DFT results

Rb2GeTe3O12 (R-3m) by DFT (r2SCAN) -> ΔE(VB1–VB2) 0.07 eV
NaSi (sodium silicide) (C2/c) by DFT (r2SCAN) -> ΔE(VB1–VB2) 0.05 eV
HfCu₂K₂S₄ (C2/m) by DFT (r2SCAN) -> ΔE(VB1–VB2) 0.37 eV
PdK₂H₆ (Fm3̄m) by DFT (r2SCAN) -> ΔE(VB1–VB2) 0.00 eV
KNa2IrN2 (Pnnm) by DFT (r2SCAN) -> ΔE(VB1–VB2) 0.00 eV
BaBi2Te4 (Cmcm) by r2SCAN+rVV10 -> ΔE(VB1–VB2) 0.00 eV
TmCsS₂ (P6₃/mmc) by r2SCAN+rVV10 -> ΔE(VB1–VB2) 0.00 eV
Ba₂OS (R3̄m) by r2SCAN+rVV10 -> ΔE(VB1–VB2) 0.00 eV